| crystal | space group | theory | theoretical band gap by G0W0 [eV] |
|---|---|---|---|
| FrRaSiPN4 | Cmc21 | G0W0 from r2SCAN | 3.86 |
| LaAcN2 | Pc | G0W0 from r2SCAN | 1.30 |
| BiCdSbO6 | P312 | G0W0 from r2SCAN | 2.41 |
| Li2ZnO2 | P63/mmc | G0W0 from r2SCAN | 4.00 |
| VBO4 | I-4 | G0W0 from r2SCAN | 5.33 |
| Tl8Al4Si2Te3Se11 | P1 | G0W0 from r2SCAN | 2.41 |
| Bi2NbO4Cl3 | P21/m | G0W0 from r2SCAN | 3.32 |